First-principles data

TiGeSi (No. 22) | rSCAN | calculated band gap 0.0 eV
Ga6N5P (Cm) | HSEsol | calculated largest energy gap near the Fermi level 0.550 eV | calculated energy gap between occupied and unoccupied states 0.550 eV
Al5As2Sb3 (No. 119), neutral As-site vacancy (VAs), supercell size: 30 atoms, reference: pure elements | PBEsol | ΔEf 3.6 eV
Co6Ni2Si3Ge (Pm) | MACE-MPA-0 (machine-learned potential) | polycrystalline shear wave velocity 3.354 km s⁻¹ | θD from the mean sound velocity 504.0 K
WMoS4 (No. 187), neutral interstitial Mo (Mo_i), supercell size: 24 atoms | HSE06 | calculated energy gap between occupied and unoccupied states 0.000 eV
Zn5S3Se2 (No. 8) | PBEsol | calculated largest energy gap near the Fermi level 1.473 eV | calculated energy gap between occupied and unoccupied states 1.473 eV
Rb4VS4 (No. 215), neutral vanadium-site vacancy (v_V), supercell size: 36 atoms, reference: pure elements | PBEsol (remark: doubtful: it includes the strain energy of another functional's geometry) | ΔEf 1.3 eV
Mg3ZnO4 (No. 123), P replacing O (PO) (site 3 of 3), +1.6% biaxial strain in the (001) plane, 1/16 doping | r2SCAN+D4 | net spin magnetic moment per cell 0.926 Bohr magnetons | largest single-site spin moment (m_max) 0.200 Bohr magnetons